Simulation summary

crystal  space group  case  functional  remark  result
Br4CdMn  -  sheet  GGA-PBEsol  -  E_vac − E_VBM 5.99 eV
CoAl  P63/mmc  (10-10) surface, 7.0 Å film  GGA-PBE  doubtful: it includes the strain energy of another functional's geometry  E_surf 1.21 J m⁻²
orthorhombic Ba2Ge2InMg  Pmm2, No. 25  -  GGA-PBEsol  -  volume per atom 30.3 Å^3/atom
monoclinic Pb7S6Se  C2/m, No. 12  neutral S_i center, 28-atom cell, from the pure elements  LAK  doubtful: it includes the strain energy of another functional's geometry  ΔEf 1.65 eV